Simulation summary

formula & system & functional & remark & effective correlation energy U (charge -1) [eV] \\
\hline
near-interface C_Si defect in SiO$_2$/4H-SiC(11$\bar{2}$0) & 0.6 Å from interface 2 in a-SiO$_2$, coordinated by 1 C and 3 O & DFT-r2SCAN & one site in one model; involves a charge that breaks a bond of the interface's own; its depth differs with its charge; the same calculation in HSE06 missed its lab check & 0.67 \\